First-principles data

Task: estimate the rev-vdW-DF2 result for an ordered monolayer of the alkyne C12H5F17 (R-C≡CH → RCC* + ½ H2, R = 1H,1H,2H,2H-perfluorodecyl) on bare Al(111) (3.63 molecules per nm², 1 per cell) (remark: not checked against measurements).
Answer: work function of the uncoated surface 4.27 eV

Task: estimate the rev-vdW-DF2 result for an ordered monolayer of the phosphonic acid C6H7O3P (R-PO(OH)2 → RPO3H* + ½ H2, R = phenyl) on uncoated W2N(001) in the tetragonal β-Mo2N structure type (Γ = 3.64 molecules nm⁻², 2/cell) (remark: not checked against measurements).
Answer: work function of the uncoated surface 4.23 eV

Q: What does BEEF-vdW on rev-vdW-DF2 geometries give for an ordered monolayer of the thiol C11H24OS (R-SH → RS* + ½ H2, R = 11-hydroxyundecyl) on pristine (111) facet of Au (Γ = 5.49 molecules nm⁻², 2/cell) (remark: not checked against measurements; without the herringbone reconstruction)?
A: The work function of the uncoated surface is 5.37 eV.

Task: estimate the r2SCAN+rVV10 on rev-vdW-DF2 geometries result for an ordered monolayer of the amine C6H7N (R-NH2 → RNH2*, R = phenyl) on pristine (111) facet of Ir (Γ = 4.49 molecules nm⁻², 2/cell) (remark: not checked against measurements).
Answer: work function of the uncoated surface 5.64 eV